AgGaSeS [I212121, #24] / PET-MAD-S 1.6 (machine-learned potential) / energy of mixing from AgGaS2 and AgGaSe2 in the I-42d structure 4.094 meV/atom